formula	space group	system	method	remark	result
L12 VPd₃	-	indium replacing vanadium, 1 in 8	hybrid DFT (HSE06)	doubtful	net spin magnetic moment per cell 12.39 μ_B
I	C2, no. 5	neutral monovacancy (site 3 of 4), 24-atom cell	optPBE-vdW	-	net spin magnetic moment per cell 0.921 μ_B; largest on-site spin moment 0.096 μ_B
Bi₂O₂S	C2/c, no. 15	lead replacing bismuth, 1 in 16	EV93	doubtful	net spin magnetic moment per cell 0.994 μ_B
Cd₆S₅Se	P1, no. 1	phosphorus replacing sulfur (site 5 of 5), 1 in 10	DFT (PBEsol)	doubtful	net spin magnetic moment per cell 0.218 μ_B; largest on-site spin moment 0.049 μ_B
CaAl₂O₄	P2₁/m, no. 11	rhenium replacing aluminum (site 1 of 2), 1 in 8	GAM	-	net spin magnetic moment per cell 2 μ_B; largest on-site spin moment 1.577 μ_B
MgAg₂SnS₄	P4̄2m, no. 111	chlorine replacing sulfur, 1 in 16	DFT (PBEsol)	-	net spin magnetic moment per cell 0.926 μ_B; largest on-site spin moment 0.155 μ_B
MgTiCu₄	P4/mmm, no. 123	neutral titanium antisite on the magnesium site, 24-atom cell	DFT (PBEsol)	doubtful	net spin magnetic moment per cell 1.494 μ_B
Ba₃Ti₂MnO₉	P3̄m1, no. 164	neutral barium vacancy (site 1 of 2), 45-atom cell	DFT (r2SCAN)	doubtful	net spin magnetic moment per cell 7.004 μ_B
Li₃TaO₄	P2/c, no. 13	zinc replacing lithium (site 3 of 3), 1 in 12	DFT (PBEsol)	doubtful	net spin magnetic moment per cell 0.938 μ_B
CsNbCl₆	R3̄m, no. 166	tin replacing niobium, 1 in 4	mBEEF	-	net spin magnetic moment per cell 0.999 μ_B; largest on-site spin moment 0.100 μ_B
Ba₂ZrTiO₆	P4mm, no. 99	tantalum replacing zirconium, 1 in 4	DD-PBE0	doubtful: the run may have ended in a false, metastable or unconverged electronic or spin state	net spin magnetic moment per cell 0.250 μ_B; largest on-site spin moment 0.032 μ_B
ordered PbSe₀.₅Te₀.₅	I4₁/amd, no. 141	neutral lead vacancy, 32-atom cell	DD-RSH-CAM	-	net spin magnetic moment per cell 0.000 μ_B; largest on-site spin moment 0.178 μ_B